At the r2SCAN+rVV10 level, atomic H adsorbed on Si(111), with one H on each top Si atom (coverage 0.87 per nm²) (remark: not checked against measurements; at best metastable, as a reacted form is lower in r2SCAN+rVV10; a bond of the surface opens) shows an E_ads (negative for stable adsorption) of -0.81 eV and an E_ads (vs. ½ H₂) of 1.53 eV. According to r2SCAN-D4//ωB97X-D3(BJ), dissociative electron capture by Os(OH)₂ in the gas phase giving Os(OH) + OH⁻ (remark: not checked against measurements; a ground state's spin is unsure) has a minimum energy thermochemically required for the reaction at 0 K of 2.75 eV. According to RPBE, diffusion of the Si self-interstitial along the (101) twin boundary in MnP-type NiSi (remark: not checked against measurements; a path might leave an antisite behind) has an activation energy for migration along [010] of 1.44 eV. At the r2SCAN with a full core hole level, an O atom (of a hydroxyl; neighbours Ga at 1.88 Å (which has 4 O), Zn at 2.05 Å (5 O), Zn at 2.24 Å (5 O); H at 1.010 Å; 1.01 Å from the defect) at interstitial H (charge +1; as a hydroxyl; nearest metals Zn at 2.3 Å, Ga at 2.4 Å, Ga at 2.7 Å, Zn at 2.8 Å and Zn at 3.2 Å) in amorphous In-Ga-Zn oxide (In:Ga:Zn = 1:1:4) (remark: such values missed their lab check; a learned potential made the glass; includes a lasting rearrangement of the glass) shows an E_onset(with defect) − E_onset(without defect) for the same atom's O K-edge absorption of 1.78 eV and a centre-of-gravity shift of the O K-edge absorption spectrum with respect to the same atom in the defect-free cell of 1.07 eV.